Simulation summary

We ran DFT (r2SCAN) on Cu_Au (11-fold site) in CoAu₂In₂ (space group P3m1, #156) (1/12 substitution) and found that its energy of substitution is 0.36 eV.

When a 2D sheet of WTe₂ (tungsten ditelluride) (space group P6̄m2, #187) (3 monolayers) is calculated with r²SCAN+rVV10, the cleaving energy is 0.35 J m-2.

When ZrAu₂Al₂ (space group P4/nmm, #129) is calculated with PET-OMat-S (machine-learned potential), the incompressibility is 120 GPa.

We ran DFT (r2SCAN) on CuInGa3 (space group P21/m) and found that its average DOS within approximately ±0.2 eV of the Fermi level is 0.312 states/eV per atom.

When a neutral As vacancy (site 1 of 2) in Al4NAs3 (space group C2) (48-atom cell) is calculated with DFT (r2SCAN), the average DOS within approximately ±0.4 eV of the Fermi level is 0.075 states/eV per atom.

When the Pb₂CdS₃(001) surface (space group Immm, #71) (film 12.1 angstroms in thickness) is calculated with HSEsol (remark: doubtful: it includes the strain energy of another functional's geometry), the E_surf is 0.34 J m-2.

When ZrWMo₂S₈ (space group P6̄m2, #187) is calculated with r²SCAN+D3(BJ), the lattice parameter a is 3.261 angstrom and the c-axis length is 24.66 angstrom.

We ran HLE17 on the NaSO₂(001) surface (space group P2/c, #13) (film 5.8 angstroms in thickness) and found that its calculated VBM–CBM gap is 2.86 eV.

We ran HSE03 on the Mn₂AuC(112̄0) surface (space group R3̄m, #166) (film 7.2 angstroms in thickness) and found that its average DOS within approximately ±0.2 eV of the Fermi level is 0.355 states/eV per atom, its spin polarization around the Fermi energy is -13.59 % and its max. atomic spin moment ms is 3.446 μB.

We ran r²SCAN+D3(BJ) on Pb_Te (3-fold site) in rhombohedral arsenic telluride (1/21 substitution) and found that its lattice parameter a is 4.052 angstrom, its average distance from the dopant site to its 3 nearest neighbors is 2.905 angstrom and its atomic volume change ΔΩ/Ω0 is 0.159 %.

We ran hybrid DFT (HSE06) on neutral Inᵢ in La₁₄InSn (space group P4/mmm, #123) (32-site supercell, all Δμ = 0 relative to the elemental phases) (remark: doubtful: it includes the strain energy of another functional's geometry) and found that its E_f is -0.08 eV.

We ran DFT (r2SCAN) on N_O (site 2 of 2) in Y₃VO₆ (space group R3̄, #148) (1/24 substitution) and found that its energy of substitution is 3.42 eV.

We ran hybrid DFT (HSE06) on V substituting for Mn in Y2ZnMnO6 (space group C2/m) (1 in 4) and found that its calculated largest energy gap near the Fermi level is 2.698 eV, its calculated ε(lowest unoccupied) − ε(highest occupied) is 2.698 eV, its net spin magnetic moment per cell is 10 μB and its max. atomic spin moment ms is 2.735 μB.

We ran DFT (LDA) on Sr3Ni (space group P6322) (remark: doubtful: it includes the strain energy of another functional's geometry) and found that its formation enthalpy is 0.03 eV/atom.

When MgCd₄Se₅ (space group I4̄, #82) is calculated with hybrid DFT (HSE06), the V/N is 28.4 A^3/atom.

When body-centered cubic gold is calculated with HISS, the calculated VBM–CBM gap is 0.00 eV. Experiment gives Au (phase not stated) a band gap of 0 eV (a metal, no gap).

We ran DFT-PBEsol on Al_Zn in Mg₃Y₃AgCuZn (space group P3, #143) (1/6 substitution) and found that its average DOS within approximately ±0.4 eV of the Fermi level is 0.838 states/eV per atom.

When the In₅AsSb₄(010) surface (space group Cm, #8) (film 9.1 angstroms in thickness) is calculated with DFT-PBEsol, the calculated VBM–CBM gap is 0.80 eV.

When the Be₂Hf(112̄0) surface (space group P6/mmm, #191) (film 15.1 angstroms in thickness) is calculated with optB86b-vdW, the average DOS within approximately ±0.2 eV of the Fermi level is 0.827 states/eV per atom.

When YErNi6Si4 (space group P6/mmm) is calculated with DFT (r2SCAN) (remark: not the ground state; doubtful), the formation enthalpy is -0.72 eV/atom.

When the (110) surface of MgLa2O4 (space group Cmce) (5.0 Å film) is calculated with WC, the calculated smallest valence-to-conduction band gap at the same k-point is 3.503 eV.

We ran DFT (r2SCAN) on Ga₇P₃As₂Sb₂ (space group Cm, #8) and found that its lattice parameter a is 6.991 angstrom, its b is 4.039 angstrom and its c-axis length is 23.24 angstrom.

We ran hybrid DFT (HSE06) on Pt_Ga in wolframite-type gallium tantalate (25% Pt doping) and found that its lattice parameter a is 4.604 angstrom, its b is 5.657 angstrom, its c-axis length is 5.004 angstrom, its average distance from the dopant site to its 6 nearest neighbors is 2.082 angstrom and its atomic volume change ΔΩ/Ω0 is 2.521 %.

We ran hybrid DFT (HSE06) on the (110) facet of CdS (cadmium sulfide) (space group P4₂/mnm, #136) (film 7.5 angstroms in thickness) and found that its calculated VBM–CBM gap is 0.00 eV. As measured, bulk CdS (P63mc) has a band gap of 2.42 eV (bulk).